Computed values

At the DFT-r2SCAN level, Al,Mo-codoped polar orthorhombic HfO2 (Pca2₁) with 12.5% Al and 6.25% Mo on the cation sites (zero stress, single Hf26Al4Mo2O64 SQS, single domain, axis 1 ∥ long axis, axis 3 ∥ P (fluorite reference)) (remark: not checked against measurements) shows an elastic constant C11 of 176 GPa, an elastic constant C22 of 352 GPa, an elastic constant C33 of 362 GPa, an elastic constant C23 of 116 GPa, an elastic constant C13 of 38 GPa and an elastic constant C12 of 84 GPa. According to DFT-HSE06, Hf0.75Zr0.25O2:Si (Pca2₁, Si on 3.12% of cation sites) (zero stress, single Hf23Zr8SiO64 SQS, single domain, axis 1 ∥ long axis, axis 3 ∥ P (fluorite reference)) (remark: not checked against measurements) has an elastic constant C11 of 310 GPa, an elastic constant C22 of 392 GPa, an elastic constant C33 of 395 GPa, an elastic constant C23 of 128 GPa, an elastic constant C13 of 83 GPa and an elastic constant C12 of 116 GPa. At the DFT-PBEsol level, Si,Sn-codoped polar orthorhombic HfO2 (Pca2₁) with 6.25% Si and 6.25% Sn on the cation sites (zero stress, single Hf28Si2Sn2O64 SQS, single domain, axis 1 ∥ long axis, axis 3 ∥ P (fluorite reference)) (remark: not checked against measurements; the polar phase is strongly distorted) shows an elastic constant C11 of 226 GPa, an elastic constant C22 of 366 GPa, an elastic constant C33 of 347 GPa, an elastic constant C23 of 130 GPa, an elastic constant C13 of 53 GPa and an elastic constant C12 of 108 GPa. According to DFT-HSE06, polar orthorhombic (Pca21) HfO2 with S on 1.56% of the anion sites (stress-free, Hf32O63S cell, single domain, axis 1 the long one and 3 along the polarization as counted from fluorite) (remark: not checked against measurements) has an elastic constant C11 of 375 GPa, an elastic constant C22 of 408 GPa, an elastic constant C33 of 395 GPa, an elastic constant C23 of 129 GPa, an elastic constant C13 of 103 GPa and an elastic constant C12 of 144 GPa. According to DFT-PBEsol, polar orthorhombic Hf0.5Zr0.5O2 (space group 29) with cation-site Ba at 6.25% and compensating O vacancies on 3.12% of the O sublattice ((001)-oriented film, ε = 0% (biaxial), one Hf15Zr15Ba2O62 special quasirandom structure, monodomain, x1 along the long cell axis, x3 along P referenced to fluorite) (remark: not checked against measurements) has an elastic constant C11 of 336 GPa, an elastic constant C22 of 314 GPa, an elastic constant C33 of 325 GPa, an elastic constant C23 of 104 GPa, an elastic constant C13 of 103 GPa and an elastic constant C12 of 125 GPa.